DFT results

bare (0001)-oriented β-Si3N4 surface, surface N atom (bonded to 3 Si, and to Ti of the adsorbate; 0.1 Å below the adsorbate-free surface's top heavy atom) beside intact adsorbed Ti(NMe2)4, surface coverage 0.67 nm⁻²; HSE06 ΔSCF on r2SCAN+rVV10 geometries (remark: its lab check passed, but had no case like this; the surface is metastable, as it has a lower form; at best metastable, as a reacted form is lower); EB(N 1s) (adsorbate-free surface E_vac = 0, calibrated to one experimental line): 403.36 eV; N 1s core-level shift with respect to the substrate line: 0.70 eV
clean NiSi(010) surface (indexed in Pnma with b as the shortest axis), N atom (in C6H18N3Sn; bonded to 2 C and Sn) of reacted Sn(NMe2)4 (split into C6H18N3Sn (on Ni and Si) and C2H6N (on Si)), surface coverage 0.44 nm⁻²; PBEsol ΔSCF on r2SCAN+rVV10 geometries (remark: its lab check passed, but had no case like this; the thin slab distorts; the surface is metastable, as it has a lower form; other products may be lower; a charge-transfer final state, so the main line may lie higher); EB(N 1s) (EF = 0, calibrated to one experimental line): 398.12 eV